Computed values

Calculations on orthorhombic Ru2Ta (010) [Pnma, No. 62] with r2SCAN yield a surface energy of 2.95 J/m2.
With r2SCAN, we obtain for orthorhombic AlIn2P3 (010) [Imm2, No. 44] a surface energy of 0.75 J/m2.
With r2SCAN, we obtain for Pb2Ti3O8 [Cmc21] a density of 6.13 g/cm³, an energy above competing phases of 82 meV/atom and a cohesive energy of 5.91 eV/atom.
With DD-RSH-CAM with spin-orbit coupling, we obtain for CuAu-I ordered In0.5Ga0.5As a computed excess of the least direct gap over the band gap by DD-RSH-CAM of 0.00 eV.
Calculations on triclinic InZnCl3 [P1, No. 1] with rev-vdW-DF2 yield a volume of 27.4 Å³/atom.
Calculations on orthorhombic PtSmGe [Pnma, No. 62] with r2SCAN yield a formation energy of -1.20 eV/atom.
Calculations on monoclinic bismuth telluride (Bi2Te3) [C2/m, No. 12] with derived from perturbation theory for the dielectric response (r²SCAN) yield a largest principal refractive index of 5.19 and a mean Born charge of Bi of 4.83 e.
With HSE06, we obtain for ZnBe2Se3 [Cmc21] a computed band gap of 3.95 eV.
Calculations on monoclinic In2Zn3F8 [C2/m, No. 12] with r2SCAN yield a net magnetic moment of 0.00 μB/atom.
Calculations on ScGaTe3 [Cmc21] with r²SCAN's bands fitted to HSE06's (with spin-orbit coupling) yield a band gap of the bands used, in HSE06 with spin-orbit coupling of 0.55 eV.
With r2SCAN, we obtain for tetragonal MnMgGe [P4/nmm, No. 129] a bulk modulus of 67 GPa.
With r²SCAN+rVV10, we obtain for Cd4TeSe3 [P-43m] a bulk modulus of 51 GPa.
With HSE06, we obtain for orthorhombic Ta3O8 [Pmc21, No. 26] a formation energy of -2.69 eV/atom.
Calculations on Sc4ZnS2 [I4/mmm] with r²SCAN, with independent particles yield a film's extinction coefficient k at 193 nm of 1.70, a film's refractive index n at 193 nm of 1.58 and a thickness for an optical density of 3 at 193 nm of 64 nm.
With r2SCAN, we obtain for tetragonal Nb5Ba2O9 [P4/mmm, No. 123] a product of λ and the phonons' mean square energy in r2SCAN, with any correction for spin-orbit coupling of 363 meV² and a logarithmic mean energy of the phonons that couple of 33.3 meV.
Calculations on monoclinic Y6As5 [C2/m, No. 12] with r²SCAN, with independent particles yield a film's extinction coefficient k at 193 nm of 1.98, a film's refractive index n at 193 nm of 1.73 and a thickness for an optical density of 3 at 193 nm of 54 nm.
Calculations on the (102) surface of CaHgCd2Se4 [I-42m] with r²SCAN+rVV10 yield an ionization energy of 5.84 eV.
Calculations on Pd2SeS [P-4m2] with r2SCAN yield a volume of 20.3 Å³/atom.
Calculations on B2 ScAl [Pm-3m] with r2SCAN yield a root-mean-square Fermi velocity of 5.25 10⁵ m/s, a plasma frequency along a of 3.67 eV, a plasma frequency along b of 3.67 eV and a plasma frequency along c of 3.67 eV.
Calculations on hexagonal TlPdLa [P-62m, No. 189] with r2SCAN yield a shear modulus of 26 GPa and a Young's modulus of 70 GPa.
With r2SCAN, we obtain for monoclinic WV2O8 [Cm, No. 8] a net magnetic moment of 0.00 μB/atom.
Calculations on hexagonal Hf3AgCa3F20 [P63/m, No. 176] with r²SCAN, with HSE06's ε∞ yield a highest vibration at Γ, with the longitudinal shift of 635 cm⁻¹.
As measured, GaTa2C (P63/mmc) has a density of 13.05 g/cm³ (theoretical density from lattice parameters). Calculations on MAX-phase GaTa2C with r2SCAN yield a density of 13.00 g/cm³, an energy above competing phases of -11 meV/atom, a cohesive energy of 7.17 eV/atom and a states at Fermi level of 0.38 per eV per atom.
Calculations on Sr2TaN3 [C2/c] with derived from HSE06, and from the Bethe-Salpeter equation (on r²SCAN's bands, from G0W0's gap), with any spin-orbit correction yield a photon energy of the first bright exciton, with its try's spin-orbit shift of 3.48 eV.